DFT results

YCu2Ga2 (space group P4/nmm) by DFT (PBEsol) → lowest optical phonon frequency at Γ (imaginary shown as negative) 63.27 cm-1
InAl5As6 (space group C2) by DFT (PBEsol) → lowest optical phonon frequency at Γ (imaginary shown as negative) 67.92 cm-1